First-principles data

DFT (LDA) run on Pd4Se (P-42_1c) finished: electronic density of states near the Fermi level (within about 0.2 eV) = 0.441 states/eV per atom